Calculated properties

Crystal	Space group	Theory	E_form [eV per atom]
tetragonal Pb₂CdSnTe₄	P4mm	HSE	-0.38